YGe (I41/amd, #141), (001) slab, 10.6 Å slab | HSE06 hybrid DFT | calculated bandgap: 0.00 eV; vs experimental value: bulk YGe (Cmcm): band gap = 0 eV (metallic, no gap)
Nb3Cr3C (Fd-3m) | BEEF-vdW | DOS near EF (about ±0.4 eV): 0.834 states/eV per atom
InGa5Sb6 (R3, #146), neutral interstitial Ga (Ga_i), 24-atom simulation cell, with respect to the elemental phases | optB88-vdW (remark: doubtful: it includes the strain energy of another functional's geometry) | formation enthalpy: 1.51 eV
Lu2Sn2O7 (Fd-3m) | r2SCAN meta-GGA | ΔEf: -2.83 eV/atom